Computed values

a-InGaZnO4 (cooling rate 3 K/ps), In atom (neighbours O at 2.02, 2.08, 2.29 and 2.53 Å; nearest metal Zn at 3.23 Å; 2.04 Å from the defect) with the most spin in its sphere at an O vacancy (charge +1; the missing O was bonded to 2 In and 1 Zn; nearest metals In at 2.0 Å, In at 2.1 Å, Zn at 2.1 Å, Ga at 2.9 Å and Zn at 3.4 Å) by LAK on r²SCAN geometries (remark: a learned potential made the glass; this form is never the stable one in HSE06) => net s spin on the atom (in its PAW sphere) 0.115 electrons, net p spin on the atom (in its PAW sphere) 0.067 electrons, net d spin on the atom (in its PAW sphere) -0.001 electrons